DFT results

O vacancy plus 2 extra H atoms near the interface between (001)-oriented bixbyite In2O3 and an amorphous Al2O3 overlayer, 0.0 Å away from interface 1, within the bixbyite In2O3 by HSE06 (remark: one site in one model; shallow levels aren't counted; the passivant doesn't stay bonded at the defect; a nearby site is lower; a lower state of another sort isn't counted; its depth differs with its charge) -> charge state of lowest formation energy with EF at the VBM of In2O3 in the bixbyite structure 4 e, stable charge state with the Fermi level at the conduction band minimum of bixbyite In2O3 2 e